{"formula": "adsorbate-free Ru(0001)", "case": "Ta atom (bonded to 4 N, and to Ru of the surface) of intact adsorbed Ta(NtBu)(NEt2)3, coverage 0.63 per nm²", "xc": "r²SCAN ΔSCF on r²SCAN+rVV10 geometries", "remark": "not checked against measurements; less sure for a transition metal in a compound", "core-level Ta 4f7/2 binding-energy shift (relative to Ta bonded to 4 N in gaseous Ta(NtBu)(NEt2)3, after adding the adsorbate-free surface's work function) [eV]": -0.26, "initial-state part of the Ta 4f7/2 shift (relative to Ta bonded to 4 N in gaseous Ta(NtBu)(NEt2)3, after adding the adsorbate-free surface's work function) [eV]": 2.18, "final-state (screening) part of the Ta 4f7/2 shift (relative to Ta bonded to 4 N in gaseous Ta(NtBu)(NEt2)3, after adding the adsorbate-free surface's work function) [eV]": -2.44}
{"formula": "distorted cubic TaN(100) without adsorbates", "case": "surface Ta atom (bonded to 5 N, and to Si of the adsorbate; 0.6 Å below the adsorbate-free surface's top heavy atom) beside intact adsorbed Si2Cl6, coverage 0.65 per nm²", "xc": "r²SCAN ΔSCF on r²SCAN+rVV10 geometries", "remark": "its lab check passed, but had no case like this; the thin slab distorts; the surface is metastable, as it has a lower form; partly dissociated, with a bond stretched by over 18%; the slab is probably too thin, so it may be 0.4 eV off", "ΔEB(Ta 4f7/2) relative to the substrate line [eV]": -0.22, "initial-state contribution to the Ta 4f7/2 core-level shift relative to the substrate peak [eV]": -0.39, "screening component of the substrate-referenced tantalum 4f7/2 binding-energy shift [eV]": 0.17}